Calculated properties

- OH-covered m-HfO2(-111) (terminal hydroxyls: 2.3 nm⁻², bridging hydroxyls: 2.3 nm⁻²), reaction [C4H9S]* + HfCl4 → Cl* + [C4H9S]HfCl3* at a full inhibitor layer of butanethiol (bound by BuSH + OH* → C4H9S* + H2O; 3.8 per nm²), 1.31 nm² supercell: optB88-vdW//r²SCAN+rVV10 (remark: not checked against measurements; in the adsorbed product the ligand only bridges to the surface) final-state energy with products adsorbed, relative to reactants at infinite separation -1.58 eV
- bare TiN(100), H2 adsorbed on a full inhibitor layer of butanoic acid (bound by nPrCOOH → C4H7O2* + ½ H2; 5.6 per nm²), 1.78 nm² cell, gas at 10 Pa: transition-state theory on optB88-vdW//r²SCAN+rVV10 (remark: r2SCAN+rVV10 missed its lab check on layers' densities and losses) log10 of the equilibrium site occupancy (fraction of sites) by the intact molecule at 250 °C, neglecting reactions -6.8
- bare Ru(0001), reaction HfCl4 → HfCl4* (between the inhibitors) at a full inhibitor layer of (dimethylamino)dimethyl(octyl)silane (bound by SiMe2(nOct)(NMe2) → SiC12H28N* + ½ H2; 1.9 per nm²), 1.57 nm² cell, gas at 10 Pa: transition-state theory on rev-vdW-DF2//r²SCAN+rVV10 (remark: not checked against measurements; from a constrained structure, not a true saddle; the inhibitors move aside, over an unknown barrier; the top may be a constrained point on the way into the layer; with estimated vibrations) log10 of the net rate per site in s⁻¹ at 150 °C, ignoring competing reactions 3.7, log10 of the net rate per site in s⁻¹ at 250 °C, ignoring competing reactions 2.9, log10 of the net rate per site in s⁻¹ at 350 °C, ignoring competing reactions 1.7
- pristine W(110), reaction HfCp2Cl2 → C10H9Cl2Hf* + H* (by C-H scission; HfCp2Cl2 = dichlorobis(cyclopentadienyl)hafnium) at a full inhibitor layer of butanethiol (bound by BuSH → C4H9S* + ½ H2; 6.1 per nm²), less one molecule per cell,, 1.48 nm² supercell: r²SCAN+rVV10 (remark: the inhibitors move aside, over an unknown barrier; the reference layer relaxed to a lower form) d(C–H) of the reacting pair at the TS 1.63 Å, d(H–W) of the reacting pair at the TS 1.80 Å, d(C–W) of the reacting pair at the TS 2.50 Å
- amorphous SiO2 with 4.1 OH/nm², reaction O-H* + Hf(NMe2)4 → O-Hf(NMe2)3* + HNMe2 (Hf(NMe2)4 = tetrakis(dimethylamido)hafnium) at a full inhibitor layer of (dimethylamino)dimethyl(octyl)silane (bound by SiMe2(nOct)(NMe2) + H* → SiC10H23* + C2H7N; 2.8 per nm²), less one molecule per cell,, surface cell area 1.45 nm², p = 10 Pa: transition-state theory on optB88-vdW//r²SCAN+rVV10 (remark: not checked against measurements; one patch of a glass that a learned potential made; the reference layer relaxed to a lower form; the slab has a lower form; with estimated vibrations) log10 of the net rate per site in s⁻¹ at 150 °C, ignoring competing reactions -1.0, log10 of the net rate per site in s⁻¹ at 250 °C, ignoring competing reactions -2.1, log10 of the net rate per site in s⁻¹ at 350 °C, ignoring competing reactions -2.7
- pristine Cu(111), reaction [C3H7O]* + Ru(EtCp)2 → EtCp* + [C3H7O]Ru(EtCp) (Ru(EtCp)2 = bis(ethylcyclopentadienyl)ruthenium) at a full inhibitor layer of isopropanol (bound by iPrOH → C3H7O* + ½ H2; 3.4 per nm²), 1.48 nm² supercell: rev-vdW-DF2//r²SCAN+rVV10 (remark: not checked against measurements; a lower path may exist; an inhibitor lifts off the surface, over an unknown barrier; from a constrained structure, not a true saddle; includes a rearrangement of the surface; the products lie above the transition state; the top may be a constrained point on the way into the layer) transition-state energy referenced to the reactants at infinite separation 1.80 eV